* La$_{3}$LuO$_{6}$ [Pm]: GGA-PBE (remark: doubtful) CBM effective mass 2.62 m_0
* SrPbSn$_{2}$O$_{6}$ [I-42m]: GGA-PBEsol CBM effective mass 0.43 m_0
* BaZnOSe [Pm]: r²SCAN CBM effective mass 0.43 m_0
* LaScGa2O6 [P4/mmm], on the lattice of LaYGa2O6: RPBE CBM effective mass 1.00 m_0